First-principles data

Si at the Σ3 (111)[1-10] symmetric tilt grain boundary in bcc W, one solute atom per 0.70 nm² by RPBE (remark: the same calculation in r2SCAN missed its lab check) → impurity segregation energy from substitutional solution in bulk tungsten, energetically most favourable site (negative if bound) -1.44 eV